First-principles data

The P_{N}-Ca_{Ga} associate in wurtzite gallium nitride (charge 0, spin 1/2, about C3v symmetry, nucleus: Ga with 4 N at 1.96 to 1.97 Å, 3.06 Å from the atom with the most spin) was studied in DD-PBE0 on HSE06 geometries, where its ⁶⁹Ga nuclear quadrupole coupling eQV_zz/h equals 1.08 MHz and its site spin magnetisation (Voronoi-cell integration) equals 0.001 electrons.
Os on Ga's site in beta-Ga2O3 [C2/m] (charge +1, spin 1, on the Ga site with 6 O at a mean 2.00 Å, about Cs symmetry, nucleus: Ga with 6 O at 1.91 to 2.16 Å, 3.14 Å from the atom with the most spin, mean of 2 alike) was studied in HSE, where its ⁶⁹Ga nuclear quadrupole coupling eQV_zz/h equals 12.5 MHz, its quadrupole asymmetry parameter equals 0.55, its site spin magnetisation (Voronoi-cell integration) equals 0.007 electrons, its integrated s spin density inside the atomic PAW sphere equals 0.004 electrons and its p-orbital spin population in the atom's PAW sphere equals 0.003 electrons.